First-principles data

According to r2SCAN+rVV10, a (100)-oriented BaCuBr3 surface (No. 14) has an E_vac − E_VBM (semilocal DFT) of 5.25 eV and an electron affinity (semilocal DFT) of 2.40 eV.

According to r2SCAN+rVV10, a (112)-oriented scheelite-type NaLaW2O8 surface (No. 82) has an E_vac − E_VBM (semilocal DFT) of 7.92 eV and an electron affinity (semilocal DFT) of 3.22 eV.